1. CrTc2O2F7 (C2/c): r2SCAN+U bulk elastic modulus 37 GPa
2. B6S (#53): the RPA on formation and cohesion (on r2SCAN's orbitals) RPA cohesive energy 5.51 eV per atom, RPA formation energy -0.32 eV per atom